First-principles data

At the LAK + Boltzmann transport with a constant mean free path level, CsCl-type YIn (r²SCAN geometry) (remark: the same calculation in r2SCAN missed its lab check) shows a low-field ordinary Hall constant at 295 K (positive if hole-like) of -6.47 ×10⁻¹⁰ m³/C.

According to LAK + Boltzmann transport with a constant relaxation time, LuNiSn (space group Pnma) (at the r2SCAN equilibrium geometry, lattice constants ordered b < a < c) (remark: the same calculation in r2SCAN missed its lab check on Hall coefficients for a constant mean free path) has an ordinary Hall coefficient R0 at 295 K in a weak field parallel to a (negative for electron-like carriers) of 6.64 ×10⁻¹⁰ m³/C, an ordinary Hall effect (OHE) coefficient in a weak b-axis magnetic field at 295 K (negative for electrons) of -0.017 ×10⁻¹⁰ m³/C, an ordinary Hall resistivity per unit field ρH/B at 295 K for weak B along c (negative for electron-like conduction) of 3.04 ×10⁻¹⁰ m³/C and a directional mean of the ordinary Hall coefficient for ωcτ ≪ 1 at 295 K (RH < 0 for electrons) of 3.22 ×10⁻¹⁰ m³/C.

At the LAK + Boltzmann transport with a constant relaxation time level, L10 PdZn (r²SCAN geometry) (remark: the same calculation in r2SCAN missed its lab check on Hall coefficients for a constant mean free path; the mean Hall coefficient's sign depends on the scattering that is assumed; so anisotropic that a polycrystal's value can lie far from the mean) shows an ordinary Hall coefficient R0 at 295 K in a weak field parallel to a (negative for electron-like carriers) of -0.149 ×10⁻¹⁰ m³/C, an ordinary Hall resistivity per unit field ρH/B at 295 K for weak B along c (negative for electron-like conduction) of 1.13 ×10⁻¹⁰ m³/C and a directional mean of the ordinary Hall coefficient for ωcτ ≪ 1 at 295 K (RH < 0 for electrons) of 0.278 ×10⁻¹⁰ m³/C.

According to HSE06 + Boltzmann transport with a constant mean free path, Zr5Pt3 (space group P63/mcm) (r²SCAN geometry) (remark: the same calculation in r2SCAN missed its lab check; may not be converged; so anisotropic that a polycrystal's value can lie far from the mean) has an ordinary Hall coefficient R0 at 295 K in a weak field parallel to a (negative for electron-like carriers) of 2.61 ×10⁻¹⁰ m³/C, an ordinary Hall resistivity per unit field ρH/B at 295 K for weak B along c (negative for electron-like conduction) of -4.04 ×10⁻¹⁰ m³/C and a directional mean of the ordinary Hall coefficient for ωcτ ≪ 1 at 295 K (RH < 0 for electrons) of 0.394 ×10⁻¹⁰ m³/C.

At the HSE06 + Boltzmann transport with a constant relaxation time level, Y2Ni12As7 (space group P-6) (r2SCAN structure) (remark: the same calculation in r2SCAN missed its lab check on Hall coefficients for a constant mean free path; so anisotropic that a polycrystal's value can lie far from the mean) shows an ordinary Hall coefficient R0 at 295 K in a weak field parallel to a (negative for electron-like carriers) of 2.82 ×10⁻¹⁰ m³/C, an ordinary Hall resistivity per unit field ρH/B at 295 K for weak B along c (negative for electron-like conduction) of -4.43 ×10⁻¹⁰ m³/C and a directional mean of the ordinary Hall coefficient for ωcτ ≪ 1 at 295 K (RH < 0 for electrons) of 0.399 ×10⁻¹⁰ m³/C.

According to r²SCAN + Boltzmann transport with electron-phonon scattering, CuBe (space group Pm-3m) (remark: this method missed its lab check on Hall coefficients for a constant mean free path) has a low-field ordinary Hall constant at 295 K (positive if hole-like) of 0.354 ×10⁻¹⁰ m³/C and a 295 K carrier Hall mobility (phonon scattering only) of 9.2 cm² V⁻¹ s⁻¹.

According to HSE06 + Boltzmann transport with a constant mean free path, Nb3Au2 (space group I4/mmm) (r²SCAN geometry) (remark: the same calculation in r2SCAN missed its lab check) has an ordinary Hall coefficient R0 at 295 K in a weak field parallel to a (negative for electron-like carriers) of 0.651 ×10⁻¹⁰ m³/C, an ordinary Hall resistivity per unit field ρH/B at 295 K for weak B along c (negative for electron-like conduction) of 2.01 ×10⁻¹⁰ m³/C and a directional mean of the ordinary Hall coefficient for ωcτ ≪ 1 at 295 K (RH < 0 for electrons) of 1.10 ×10⁻¹⁰ m³/C.

At the r²SCAN + Boltzmann transport with a constant mean free path level, SrAuCd (space group Pnma) (at the r2SCAN equilibrium geometry, lattice constants ordered b < a < c) (remark: this method missed its lab check) shows an ordinary Hall coefficient R0 at 295 K in a weak field parallel to a (negative for electron-like carriers) of 3.98 ×10⁻¹⁰ m³/C, an ordinary Hall effect (OHE) coefficient in a weak b-axis magnetic field at 295 K (negative for electrons) of -3.54 ×10⁻¹⁰ m³/C, an ordinary Hall resistivity per unit field ρH/B at 295 K for weak B along c (negative for electron-like conduction) of 2.76 ×10⁻¹⁰ m³/C and a directional mean of the ordinary Hall coefficient for ωcτ ≪ 1 at 295 K (RH < 0 for electrons) of 1.06 ×10⁻¹⁰ m³/C.

At the LAK + Boltzmann transport with a constant mean free path level, Ti6Ge5 (space group Ibam) (r2SCAN structure, axes c < a < b) (remark: the same calculation in r2SCAN missed its lab check; the mean Hall coefficient's sign depends on the scattering that is assumed; so anisotropic that a polycrystal's value can lie far from the mean) shows an ordinary Hall coefficient R0 at 295 K in a weak field parallel to a (negative for electron-like carriers) of 2.36 ×10⁻¹⁰ m³/C, an ordinary Hall effect (OHE) coefficient in a weak b-axis magnetic field at 295 K (negative for electrons) of -0.138 ×10⁻¹⁰ m³/C, an ordinary Hall resistivity per unit field ρH/B at 295 K for weak B along c (negative for electron-like conduction) of -3.67 ×10⁻¹⁰ m³/C and a directional mean of the ordinary Hall coefficient for ωcτ ≪ 1 at 295 K (RH < 0 for electrons) of -0.483 ×10⁻¹⁰ m³/C.

At the PBEsol + Boltzmann transport with a constant relaxation time level, LiLaSn2 (space group Cmcm) (r2SCAN cell and atomic positions, with b > a > c) (remark: the same calculation in r2SCAN missed its lab check on Hall coefficients for a constant mean free path; so anisotropic that a polycrystal's value can lie far from the mean) shows an ordinary Hall coefficient R0 at 295 K in a weak field parallel to a (negative for electron-like carriers) of -17.3 ×10⁻¹⁰ m³/C, an ordinary Hall effect (OHE) coefficient in a weak b-axis magnetic field at 295 K (negative for electrons) of 2.82 ×10⁻¹⁰ m³/C, an ordinary Hall resistivity per unit field ρH/B at 295 K for weak B along c (negative for electron-like conduction) of -16.5 ×10⁻¹⁰ m³/C and a directional mean of the ordinary Hall coefficient for ωcτ ≪ 1 at 295 K (RH < 0 for electrons) of -10.3 ×10⁻¹⁰ m³/C.

According to r²SCAN + spin-orbit coupling + Boltzmann transport with a constant relaxation time, LuPtAl (space group Pnma) (r2SCAN structure, axes b < a < c) (remark: the same calculation in r2SCAN missed its lab check on Hall coefficients for a constant mean free path; the mean Hall coefficient's sign depends on the scattering that is assumed) has an ordinary Hall coefficient R0 at 295 K in a weak field parallel to a (negative for electron-like carriers) of 3.40 ×10⁻¹⁰ m³/C, an ordinary Hall effect (OHE) coefficient in a weak b-axis magnetic field at 295 K (negative for electrons) of 4.51 ×10⁻¹⁰ m³/C, an ordinary Hall resistivity per unit field ρH/B at 295 K for weak B along c (negative for electron-like conduction) of 3.62 ×10⁻¹⁰ m³/C and a directional mean of the ordinary Hall coefficient for ωcτ ≪ 1 at 295 K (RH < 0 for electrons) of 3.85 ×10⁻¹⁰ m³/C.

At the PBEsol + Boltzmann transport with a constant relaxation time level, Hf3Au2Al (space group Fd-3m) (r²SCAN geometry) (remark: the same calculation in r2SCAN missed its lab check on Hall coefficients for a constant mean free path) shows a low-field ordinary Hall constant at 295 K (positive if hole-like) of 12.1 ×10⁻¹⁰ m³/C.

At the PBEsol + Boltzmann transport with a constant relaxation time level, YPd3S4 (space group Pm-3n) (r²SCAN geometry) (remark: the same calculation in r2SCAN missed its lab check on Hall coefficients for a constant mean free path; the mean Hall coefficient's sign depends on the scattering that is assumed) shows a low-field ordinary Hall constant at 295 K (positive if hole-like) of -9.10 ×10⁻¹⁰ m³/C.

According to HSE06 + Boltzmann transport with a constant relaxation time, RbAg5Se3 (space group P4/nbm) (r²SCAN geometry) (remark: the same calculation in r2SCAN missed its lab check on Hall coefficients for a constant mean free path; its Fermi surface is small, so slight doping could change this greatly; a component's sign depends on the scattering that is assumed; so anisotropic that a polycrystal's value can lie far from the mean) has an ordinary Hall coefficient R0 at 295 K in a weak field parallel to a (negative for electron-like carriers) of -8980 ×10⁻¹⁰ m³/C, an ordinary Hall resistivity per unit field ρH/B at 295 K for weak B along c (negative for electron-like conduction) of -7590 ×10⁻¹⁰ m³/C and a directional mean of the ordinary Hall coefficient for ωcτ ≪ 1 at 295 K (RH < 0 for electrons) of -8520 ×10⁻¹⁰ m³/C.

According to HSE06 + Boltzmann transport with a constant relaxation time, LuRhSn (space group P-62m) (r²SCAN geometry) (remark: the same calculation in r2SCAN missed its lab check on Hall coefficients for a constant mean free path) has an ordinary Hall coefficient R0 at 295 K in a weak field parallel to a (negative for electron-like carriers) of 2.35 ×10⁻¹⁰ m³/C, an ordinary Hall resistivity per unit field ρH/B at 295 K for weak B along c (negative for electron-like conduction) of 9.27 ×10⁻¹⁰ m³/C and a directional mean of the ordinary Hall coefficient for ωcτ ≪ 1 at 295 K (RH < 0 for electrons) of 4.66 ×10⁻¹⁰ m³/C.

At the r²SCAN + spin-orbit coupling + Boltzmann transport with a constant relaxation time level, T2-phase Ta5GeB2 (r²SCAN geometry) (remark: the same calculation in r2SCAN missed its lab check on Hall coefficients for a constant mean free path) shows an ordinary Hall coefficient R0 at 295 K in a weak field parallel to a (negative for electron-like carriers) of 5.37 ×10⁻¹⁰ m³/C, an ordinary Hall resistivity per unit field ρH/B at 295 K for weak B along c (negative for electron-like conduction) of 2.51 ×10⁻¹⁰ m³/C and a directional mean of the ordinary Hall coefficient for ωcτ ≪ 1 at 295 K (RH < 0 for electrons) of 4.42 ×10⁻¹⁰ m³/C.